- Bi4SeSTe4 in Pm: PET-OMAD-S+D3(BJ) (machine-learned potential) (remark: without LO-TO splitting) highest zone-center phonon 213 cm⁻¹
- TcPdO4 in P21/c: SevenNet-l3i5 (machine-learned potential) shear modulus (Hill average) 61.65 GPa, Young's modulus (Hill average) 168.6 GPa, Poisson's ratio (Hill average) 0.367, longitudinal speed of sound in a polycrystal 6.707 km/s, transverse speed of sound in a polycrystal 3.074 km/s, elastic Debye temperature 458.5 K
- Sn3Cu2AgS8 in R-3m, on the lattice of Ti3Cu2AgS8: DFT (LDA) density of states within about 0.4 eV of the Fermi level 0.291 states/eV per atom
- IrCo2CuGa4 in R-3m: DFT (PBEsol) bulk modulus 189 GPa
- ScAgZn4 in P63mc: DFT (LDA) density of states within about 0.4 eV of the Fermi level 0.525 states/eV per atom
- Mn6Co7 in R-3m, at 4 GPa: DFT (PBEsol) (remark: doubtful: the cells may be in different spin or electronic states, so their differences needn't come from the stated change) change in volume -4.917 %
- RuRhAl4 in Cmmm: LAK density of states within about 0.2 eV of the Fermi level 0.507 states/eV per atom
- Mg2AgO6Cl in R3: DFT (r2SCAN) volume 12.8 Å³ per atom
- Sr2IrRhZn4 in Amm2: vdW-DF3-opt2 density of states within about 0.2 eV of the Fermi level 0.518 states/eV per atom
- Re3HfS4Te4 in R3m: DFT (PBEsol) formation energy -0.56 eV per atom
- Cd5ZnS3Se3 in P3m1: r2SCAN+D3(BJ) formation energy -0.76 eV per atom
- Sb3Se4 in R-3m, -3.6% uniaxial strain along [11-20]: MN12-SX density of states within about 0.2 eV of the Fermi level 0.194 states/eV per atom
- Fe3Au8 in C2/m, spins alternating (010) planes: hybrid DFT (HSE06) (remark: doubtful: it includes the strain energy of another functional's geometry) energy relative to the ferromagnetic start 52.70 meV per Fe atom
- V4Ni3Co in P4/mmm: SevenNet-0 (machine-learned potential) (remark: without LO-TO splitting) highest zone-center phonon 264 cm⁻¹
- TiNi4Au in F-43m, at 10 GPa: EAM (force field) volume 12.3 Å³ per atom
- AsNO in I212121, on the lattice of PNO: DFT (r2SCAN) hole mass (harmonic mean over directions) 1.708 m_e, shear modulus (Hill average) 26.25 GPa, Young's modulus (Hill average) 71.30 GPa, Poisson's ratio (Hill average) 0.358, longitudinal speed of sound in a polycrystal 5.035 km/s